PBE0 run on Al6P5As (#156), neutral V_{P} (site 2 of 5), simulation box of 48 atoms (remark: doubtful) finished: total magnetic moment per cell = 0.500 μ_B, largest local magnetic moment (spin contribution) = 0.037 μ_B